Calculated properties

## free-standing (111) slab of monoclinic (P21/c) HfO$_2$ with 6 cation layers, bare, 1 Al_Hf + 1 H_i per 49 Å² cell, dopants in the surface cation layer
r2SCAN on r2SCAN+rVV10 geometries results
remark: not checked against measurements
solution energy (taking up corundum and H2O and giving off monoclinic HfO2): -0.052 eV per Al
change on doping in the vacuum-level step (face near the dopants minus far face): -0.53 eV